Calculations on CaMg$_{5}$SnGeO$_{2}$ (Amm2, no. 38) with MACE-MPA-0 (machine-learned potential) yield a volume of 17.0 Å³/atom.